Calculated properties

* calcium chromite spinel: PBEsol ΔH_f -2.3 eV/atom [measured: CaCr2O4 (phase not stated): formation enthalpy -1830 kJ/mol (298 K)]
* WMo2VS8 (Pmm2): r²SCAN+D3(BJ) ΔH_f -1.0 eV/atom
* monoclinic Ge3SnSi2N8 (No. 6): PBE ΔH_f -0.2 eV/atom
* ScZr3N (Cmcm): PBEsol ΔH_f -0.8 eV/atom
* monoclinic In6Ga2As7N (No. 6): PBEsol ΔH_f -0.1 eV/atom
* rhombohedral PdIr (No. 166): PET-MAD-S 1.6 (machine-learned potential) ΔH_f 0.0 eV/atom
* HfZrNbN3 (Imm2): MACE-MPA-0 (machine-learned potential) ΔH_f -1.5 eV/atom
* PbGe (F-43m): PBE ΔH_f 0.2 eV/atom